Simulation summary

At the CCSD(T)//ωB97X-D3(BJ) level, the gas-phase ion-pair formation e⁻ + Si(nPr)(OMe) → Si(OMe)⁺ + nPr⁻ + e⁻ (remark: not checked against measurements) shows a minimum energy thermochemically required for the reaction at 0 K of 9.22 eV.